hybrid DFT (HSE06) gives a Zn-for-Ga substitution (3-fold site) in MoGa3 (P42/mnm, no. 136) (1/24 substitution) a theoretical largest eigenvalue gap in the neighborhood of the Fermi level of 0.296 eV and a theoretical HOMO-LUMO gap of 0.000 eV.

r2SCAN+SOC gives ThIr2Ge2 (P4/nmm, no. 129) an average DOS within approximately ±0.4 eV of the Fermi level of 0.473 states/eV per atom.

hybrid DFT (HSE06) gives a neutral vacancy on the In sublattice in InCuGa2O4 (C2/m, no. 12) (32-site supercell, all Δμ = 0 relative to the elemental phases) (remark: doubtful: it includes the strain energy of another functional's geometry) a defect formation energy of -0.13 eV.

hybrid DFT (HSE06) predicts that the (100) face of Nb5V (C2/m, no. 12) (19.4 Å thick) (remark: doubtful: it includes the strain energy of another functional's geometry) has a surface formation energy of 2.19 J/m².